| Compound | Space group | Theory | Result |
|---|---|---|---|
| PtAl4Ge | P4/mmm | r2SCAN | main component V_zz of the EFG tensor at Al -3.34 ×10²¹ V/m²; (V_xx − V_yy)/V_zz at the Al site 0.75; abs(C_Q) for Al 11.8 MHz; highest NQR transition frequency for Al 3.26 MHz; main component V_zz of the EFG tensor at Ge -4.44 ×10²¹ V/m²; (V_xx − V_yy)/V_zz at the Ge site 0.00 |
| Sr₂NdCu₂NbO₈ | I4/mcm | r2SCAN+U | main component V_zz of the EFG tensor at Sr 1.56 ×10²¹ V/m²; (V_xx − V_yy)/V_zz at the Sr site 0.31; abs(C_Q) for Sr 11.5 MHz; highest NQR transition frequency for Sr 1.91 MHz; main component V_zz of the EFG tensor at Cu -12.5 ×10²¹ V/m²; (V_xx − V_yy)/V_zz at the Cu site 0.00 |
| La₂Ni₄ZnP₃ | P4̄m2 | r2SCAN | main component V_zz of the EFG tensor at La 3.33 ×10²¹ V/m²; (V_xx − V_yy)/V_zz at the La site 0.36; abs(C_Q) for La 16.6 MHz; highest NQR transition frequency for La 3.50 MHz; main component V_zz of the EFG tensor at Zn 0.01 ×10²¹ V/m² |
| Ni₈Al₂Sn | C2/m | r2SCAN | main component V_zz of the EFG tensor at Al -0.69 ×10²¹ V/m²; (V_xx − V_yy)/V_zz at the Al site 0.90; abs(C_Q) for Al 2.46 MHz; highest NQR transition frequency for Al 0.662 MHz; main component V_zz of the EFG tensor at Sn -4.91 ×10²¹ V/m²; (V_xx − V_yy)/V_zz at the Sn site 0.03 |